First-principles data

ZrRuCoGa(110) (space group F-43m) (slab thickness = 8.6 Å) was studied in r²SCAN, where its calculated band gap equals 0.00 eV. SrLaIn(11-20) (space group P63/mmc) (slab thickness = 11.2 Å) was studied in DFT-LDA, where its calculated band gap equals 0.00 eV. Within B1WC, K2SrCdBi2 (space group P-4m2) is found to have a calculated band gap of 0.81 eV. Within HISS+SOC, BaAgBi(100) (space group P4/nmm) (slab thickness = 12.4 Å) is found to have a calculated band gap of 0.31 eV. TiPdZn2 (space group F-43m) was studied in optB88-vdW, where its calculated band gap equals 0.00 eV. Within r²SCAN, BaCaBiBr(10-11) (space group R-3m) (slab thickness = 9.0 Å) is found to have a calculated band gap of 1.93 eV. Within GGA-PBEsol, Li2RaSnSe4(100) (space group I-42m) (slab thickness = 10.7 Å) is found to have a calculated band gap of 1.87 eV. Within HSE, the (11-20) surface of Hf4AlC2Te (space group P-6m2) (8.4 Å film) is found to have a calculated band gap of 0.00 eV.